Calculated properties

Task: estimate the LDA result for a neutral Al vacancy (next to 4 Co and 4 Ni) in Co2NiAl3 (P4/mmm) (24-atom cell).
Answer: density of states within about 0.4 eV of the Fermi level 0.515 states/eV per atom

Q: What does PBEsol give for a neutral Ir vacancy (site 1 of 3) in Y2Ir4GeSi3 (P-4m2) (30-atom cell)?
A: The density of states within about 0.4 eV of the Fermi level is 0.493 states/eV per atom.

Task: estimate the r2SCAN+SOC result for Pt2Ag3 (R-3m).
Answer: density of states within about 0.4 eV of the Fermi level 0.384 states/eV per atom

Q: What does optB88-vdW give for a substitutional Sn impurity at the Ga site in GaBa (No. 139) (Sn doping level: 25%) (remark: doubtful: the cells may differ in a second way, such as a distortion that only some of them made, so their differences needn't come from the stated change)?
A: The density of states within about 0.4 eV of the Fermi level is 0.707 states/eV per atom.

Task: estimate the HSE06 result for a neutral Mo vacancy in CaMo2Ge2C (P4/mmm) (24-atom cell).
Answer: density of states within about 0.4 eV of the Fermi level 0.397 states/eV per atom

Task: estimate the PBEsol result for a neutral Ga-site vacancy (site 2 of 2) in Ga6Ag5Mg (No. 12) (supercell size: 36 atoms).
Answer: density of states within about 0.4 eV of the Fermi level 0.323 states/eV per atom

Task: estimate the OFR2 result for D022 tantalum trialuminide.
Answer: density of states within about 0.4 eV of the Fermi level 0.180 states/eV per atom

Q: What does TM give for a substitutional W impurity at the Ti site in RuVTi (No. 107) (on 1 of 9 sublattice sites)?
A: The density of states within about 0.4 eV of the Fermi level is 0.522 states/eV per atom.

Task: estimate the PBEsol result for Cu4Ca2SiGe (No. 164).
Answer: density of states within about 0.4 eV of the Fermi level 0.381 states/eV per atom

Q: What does HSE12s give for Sc7P3 (No. 186)?
A: The density of states within about 0.4 eV of the Fermi level is 0.635 states/eV per atom.

Q: What does r2SCAN+SOC give for Pt3RhCa2 (No. 166)?
A: The density of states within about 0.4 eV of the Fermi level is 0.489 states/eV per atom.

Q: What does PBEsol give for a neutral Mg-site vacancy (site 2 of 3) in NiCrMg6O8 (No. 123) (supercell size: 32 atoms)?
A: The density of states within about 0.4 eV of the Fermi level is 0.214 states/eV per atom, the spin polarisation near the Fermi level is 22.31 %, the net spin moment of the cell is 8.928 μB and the largest spin moment on one atom is 2.544 μB.

Task: estimate the r2SCAN+SOC result for Ni6AgS8 (R-3).
Answer: density of states within about 0.4 eV of the Fermi level 0.532 states/eV per atom

Q: What does r²SCAN give for CuV3Ta2 (No. 166)?
A: The density of states within about 0.4 eV of the Fermi level is 1.095 states/eV per atom.

Q: What does HSE06 give for Sn substituting for Al (4-fold site) in La2ScPt4Al3 (C222) (1 in 9)?
A: The density of states within about 0.4 eV of the Fermi level is 0.534 states/eV per atom.

Q: What does vdW-DF3-opt1 give for NiAs-type CuSn?
A: The density of states within about 0.4 eV of the Fermi level is 0.337 states/eV per atom.

Task: estimate the rSCAN result for AlMo2TiC2 (No. 194) (remark: doubtful: the average over energy may be far from the value at the Fermi level itself, and can even change the other way).
Answer: density of states within about 0.4 eV of the Fermi level 0.428 states/eV per atom

Task: estimate the r2SCAN+D3(BJ) result for Sc4Ge2N (I4/mmm).
Answer: density of states within about 0.4 eV of the Fermi level 0.645 states/eV per atom

Task: estimate the N12 result for a substitutional Li impurity at the Mo site in MoTaN (No. 129) (Li doping level: 6.25%).
Answer: density of states within about 0.4 eV of the Fermi level 0.325 states/eV per atom

Task: estimate the SOGGA result for IrTi2Ge2 (No. 128).
Answer: density of states within about 0.4 eV of the Fermi level 0.672 states/eV per atom

Q: What does vdW-DF2 give for 9R-barium ruthenium trioxide?
A: The density of states within about 0.4 eV of the Fermi level is 0.616 states/eV per atom.

Task: estimate the PBEsol result for Al2Cu8AgPt (No. 1).
Answer: density of states within about 0.4 eV of the Fermi level 0.278 states/eV per atom

Q: What does LDA give for Pt substituting for Si in fluorite-type CoSi2 (Fm-3m) (1 in 16)?
A: The density of states within about 0.4 eV of the Fermi level is 0.376 states/eV per atom.

Q: What does r²SCAN give for a neutral C interstitial in Y8SbTe4Se3 (R-3m) (32-atom cell)?
A: The density of states within about 0.4 eV of the Fermi level is 0.360 states/eV per atom.